## NbCoPb (F-43m), +3% biaxial strain in the (110) plane
DFT-PBEsol results
computed minimum direct band gap: 0.779 eV

## ordered AlP0.5As0.5 (R3m), uniaxial [0001] strain of +1.5%
GFN1-xTB (tight binding) results
atomic volume: 21.6 Å3/atom

## InB3N4 (P-43m)
GFN1-xTB (tight binding) results
isotropic shear modulus μ (Hill approximation): 123.7 GPa
Young's modulus E in the Hill approximation: 318.4 GPa
single-crystal elastic constant C11: 382.6 GPa
single-crystal elastic constant C12: 182.5 GPa
single-crystal elastic constant C44: 142.6 GPa
Hill-averaged Poisson ratio: 0.287

## C3Ge3Si4Ta2 (P3m1)
rev-vdW-DF2 results
ρ_calc: 6.613 g/cm³
average nearest-neighbor distance: 2.101 Å
a-axis lattice constant: 3.225 Å
c lattice constant: 20.30 Å
mean first-shell distance at the Ta site: 2.197 Å

## WSSe (P3m1), -1.5% uniaxial strain along [11-20]
GFN1-xTB (tight binding) results
remark: doubtful
electron band mass: 0.66 m_0

## CN4Si2 (Aea2), +2.4% equibiaxial strain in (001)
DFT-PBE results
atomic volume: 14.0 Å3/atom

## Ag7In3 (P3m1), -1.5% equibiaxial strain in (0001)
DFT (LDA) results
atomic volume: 17.8 Å3/atom

## CrFe2 (Fmmm), +0.5% equibiaxial strain in (001)
DFT-PBEsol results
magnetization M: 0.00 Bohr magnetons per atom